Computed values

| crystal | symmetry | system | method | remark | result |
|---|---|---|---|---|---|
| trigonal Ti2NCl | P-3m1, trigonal | (10-10) slab, 10.5 Å film | MACE-MPA-0 (machine-learned potential) | - | surface energy σ 0.67 J/m^2 |
| 2H-CdI2 | P-3m1 | sheet, 4 layers | PBE+D3(BJ) | - | electron affinity 3.91 eV |
| FeRu3 | P63/mmc | (0001) surface, 6.2 Å film | RPBE | doubtful | calculated band gap Eg 0.00 eV |
| cubic SnZn3Te4 | Pm-3m, cubic | - | LDA (VWN) | doubtful: it includes the strain energy of another functional's geometry | enthalpy of mixing ΔH_mix from the Fm-3m end members SnTe and ZnTe 35.03 meV atom⁻¹ |
| orthorhombic NiPtCo | Imm2, orthorhombic | (0 1 0) slab, 8.9 Å film | DFT (PBE) | - | N(E) within ~0.2 eV of EF 1.269 states/eV per atom; spin polarization around the Fermi energy -64.62 %; maximum atom-resolved spin moment 1.951 μB |
| cubic BaCl2 | Fm-3m, cubic | neutral Ba vacancy, 24-atom cell | DFT (PBE) | - | calculated largest gap near EF 5.389 eV; calculated occupied-unoccupied gap 0.000 eV |
| rhombohedral ordered NaTa0.5Nb0.5S3 | R3, rhombohedral | - | DFT (PBE) | - | average electron effective mass 0.51 m₀ |
| orthorhombic NbTiB2 | Amm2, orthorhombic | neutral B vacancy (site 2 of 2), 28-atom cell | AM05 | - | N(E) within ~0.4 eV of EF 0.475 states/eV per atom |